DFT results

## Pt8Zr [I4/mmm, no. 139], lattice parameters set to Pt8Al values
r²SCAN results
average nearest-neighbor distance: 2.758 Å
Zr-site bond length averaged over the 12 nearest neighbours: 2.761 Å